compound & system & theory & remark & result \\
\hline
low-density a-InGaZnO4 (ρ = 5.53 g/cm³) & O atom (bonded to 2 In, 1 Ga and 1 Zn; 3.26 Å from the defect) at interstitial H (charge -1; as a hydroxyl; nearest metals Ga at 2.4 Å, In at 2.8 Å, In at 2.8 Å, Ga at 2.9 Å and Zn at 2.9 Å) & HSE06 on r2SCAN geometries & such values missed their lab check; a learned potential made the glass; it may ionize in a larger cell; metals trap two of the electrons, and in HSE06 such forms are almost never as stable as charge +1; includes a lasting rearrangement of the glass & electric quadrupole coupling constant C_Q of the O-17 nucleus -2.11 MHz \\
amorphous oxide of In and Zn in the atomic ratio 5:1 & O atom (bonded to 4 In; 3.07 Å from the defect) at interstitial H (charge -1; as H on metal; nearest metals In at 1.9 Å, In at 2.0 Å, In at 2.2 Å, In at 3.2 Å and Zn at 3.3 Å) & r²SCAN & such values missed their lab check; a learned potential made the glass; usually not the lowest form at this charge & electric quadrupole coupling constant C_Q of the O-17 nucleus 3.25 MHz; quadrupolar asymmetry 0.58 \\
amorphous multicomponent oxide with In, Ga and Zn cations in a mole ratio of 1:2:1 & O atom (bonded to 3 In and 1 Ga; 3.71 Å from the defect) at interstitial H (charge +1; as a hydroxyl; nearest metals In at 2.5 Å, Ga at 2.5 Å, In at 2.6 Å, Ga at 3.0 Å and Ga at 3.0 Å) & r²SCAN & such values missed their lab check; a learned potential made the glass; includes a lasting rearrangement of the glass & electric quadrupole coupling constant C_Q of the O-17 nucleus -2.05 MHz; quadrupolar asymmetry 0.85 \\
amorphous multicomponent oxide with In, Ga and Zn cations in a mole ratio of 5:1:3 & O atom (bonded to 2 In and 2 Zn; 2.49 Å from the defect) at an O vacancy (charge +2; the missing O was bonded to 2 In and 2 Zn; nearest metals In at 2.4 Å, Zn at 2.5 Å, Zn at 2.5 Å, In at 2.7 Å and Zn at 3.0 Å) & LAK on r2SCAN geometries & such values missed their lab check; a learned potential made the glass & electric quadrupole coupling constant C_Q of the O-17 nucleus -2.27 MHz \\
amorphous multicomponent oxide with In, Ga and Zn cations in a mole ratio of 10:1:1 & O atom (bonded to 3 In and 1 Ga; 3.26 Å from the defect) at interstitial H (charge +1; as a hydroxyl; nearest metals In at 2.7 Å, In at 2.7 Å, In at 2.8 Å, In at 2.8 Å and In at 2.9 Å) & HSE06 on r2SCAN geometries & such values missed their lab check; a learned potential made the glass; the sign means little, as η is near 1 & electric quadrupole coupling constant C_Q of the O-17 nucleus 2.29 MHz \\
amorphous In2O3 & O atom (bonded to 4 In; to 3 In without the defect; 3.97 Å from the defect) at interstitial H (charge -1; as a hydroxyl; nearest metals In at 2.6 Å, In at 2.7 Å, In at 2.8 Å, In at 2.8 Å and In at 3.1 Å) & HSE06 on r2SCAN geometries & such values missed their lab check; a learned potential made the glass; it may ionize in a larger cell; metals trap two of the electrons, and in HSE06 such forms are almost never as stable as charge +1; includes a lasting rearrangement of the glass & electric quadrupole coupling constant C_Q of the O-17 nucleus 1.54 MHz \\
amorphous In-Ga-Zn oxide (In:Ga:Zn = 5:1:6) & O atom (bonded to 2 In and 1 Zn; to 2 In and 2 Zn without the defect; 3.75 Å from the defect) at an O vacancy holding one H (charge +1; as H on metal; the missing O was bonded to 2 In and 2 Zn; nearest metals Zn at 2.0 Å, In at 2.2 Å, Zn at 2.2 Å, In at 2.3 Å and Ga at 3.7 Å) & HSE06 on r2SCAN geometries & such values missed their lab check; a learned potential made the glass & electric quadrupole coupling constant C_Q of the O-17 nucleus 5.53 MHz \\
amorphous multicomponent oxide with In, Ga and Zn cations in a mole ratio of 2:1:2 & O atom (bonded to 2 In, 1 Ga and 1 Zn; 3.00 Å from the defect) at interstitial H (charge +1; as a hydroxyl; nearest metals In at 2.6 Å, Zn at 2.7 Å, In at 2.7 Å, In at 2.7 Å and In at 2.8 Å) & r²SCAN & such values missed their lab check; a learned potential made the glass & electric quadrupole coupling constant C_Q of the O-17 nucleus -1.68 MHz; quadrupolar asymmetry 0.51 \\
amorphous multicomponent oxide with In, Ga and Zn cations in a mole ratio of 2:2:1 & O atom (bonded to 1 In, 1 Ga and 2 Zn; 3.76 Å from the defect) at interstitial H (charge +1; as a hydroxyl; nearest metals In at 2.6 Å, In at 2.8 Å, In at 2.9 Å, In at 3.0 Å and Ga at 3.1 Å) & LAK on r2SCAN geometries & such values missed their lab check; a learned potential made the glass & electric quadrupole coupling constant C_Q of the O-17 nucleus 2.16 MHz \\
amorphous Ga2O3 & O atom (bonded to 3 Ga at 1.91 to 1.95 Å), pristine, quenched model 2 & HSE06 on r2SCAN geometries & such values missed their lab check; a learned potential made the glass & electric quadrupole coupling constant C_Q of the O-17 nucleus 4.94 MHz \\
amorphous In-Ga-Zn oxide (In:Ga:Zn = 1:3:2) & O atom (bonded to 2 Ga and 1 Zn; 2.71 Å from the defect) at an O vacancy holding two H (charge +2; as one H on metal and a hydroxyl; the missing O was bonded to 2 Ga and 1 Zn; nearest metals Ga at 1.7 Å, Zn at 1.9 Å, Ga at 2.5 Å, Ga at 3.1 Å and In at 3.5 Å) & r²SCAN & such values missed their lab check; a learned potential made the glass & electric quadrupole coupling constant C_Q of the O-17 nucleus 4.79 MHz; quadrupolar asymmetry 0.62 \\
amorphous multicomponent oxide with In, Ga and Zn cations in a mole ratio of 3:1:2 & O atom (neighbours Ga at 1.90 Å (which has 4 O), Zn at 2.11 Å (4 O), In at 2.25 Å (5 O), In at 2.26 Å (6 O); 2.52 Å from the defect) at an O vacancy holding one H (charge -1; as H on metal; the missing O was bonded to 2 In, 1 Ga and 1 Zn; nearest metals Zn at 1.9 Å, Ga at 2.0 Å, In at 2.1 Å, In at 2.4 Å and Ga at 3.4 Å) & r²SCAN & such values missed their lab check; a learned potential made the glass; it may ionize in a larger cell; metals trap two of the electrons, and in HSE06 such forms are almost never as stable as charge +1 & electric quadrupole coupling constant C_Q of the O-17 nucleus 1.42 MHz; quadrupolar asymmetry 0.83 \\